DFT results

Task: estimate the r2SCAN+rVV10 result for polar orthorhombic (Pca21) Hf0.5Zr0.5O2 ((001) film, εxx = εyy = +1%, single SQS cell (Hf16Zr16O64)).
Answer: ρ 8.158 g cm⁻³ and effective frequency of the polar phonons 299 cm^-1

Q: What does DFT-PBEsol give for P randomly substituted for Ti in hexagonal titanium (Ti) in P63/mmc, hexagonal (3.1 defects per 100 lattice sites)?
A: The mass density is 4.78 g cm⁻³ and the volume change relative to the perfect crystal with the same number of lattice sites (uncertainty at least 0.5 percentage points) is -1.7 %.